Task: estimate the GGA-PBEsol result for K2AgAuS2 [P-6m2].
Answer: average volume per atom 24.3 Å³/atom

Task: estimate the GGA-PBEsol result for CrTi2HfC2N2 [Cm] (Cm site ordering, fraction of unlike pairs = 58%).
Answer: average volume per atom 9.9 Å³/atom

Q: What does MACE-MPA-0 (machine-learned potential) give for Ge9Si2C [P3m1]?
A: The average volume per atom is 21.1 Å³/atom.

Q: What does MS1 give for Co3Si [Pm-3m] (collinear AFM, moments changing sign from one (111) plane to the next)?
A: The average volume per atom is 10.7 Å³/atom.